Within revTPSS, pyrite-type gold diantimonide is found to have an E_f of -0.06 eV/atom. As measured, AuSb2 (Pa-3) has a formation enthalpy of -19.5 kJ/mol, or -0.0674 eV/atom (298 K).

SnCdO2 (Aem2, #39) (lattice fixed to that of SnGeO2) was studied in GLLB-SC, where its average electron effective mass equals 0.74 mₑ.